## cubic rhodium metal (space group No. 225), cobalt as a solute on the (111) face, Co adsorbed at a threefold hcp site on the terrace, one every 8.0 Å along the step direction, unreconstructed (332) vicinal with 12.3 Å wide terraces and close-packed type-B steps (triangular microfacets)
DFT (PBEsol) results
remark: converged only to about 0.04 eV
WF shift vs. the pristine surface: -0.27 eV

## cubic copper (space group No. 225), gold as a solute on the (111) face, surface: unreconstructed (557), step type: A, terrace width: 12.4 Å, step length per Au: 7.6 Å, substitution site: step-edge Cu
DFT (PBEsol) results
remark: converged only to about 0.04 eV
WF shift vs. the pristine surface: 0.10 eV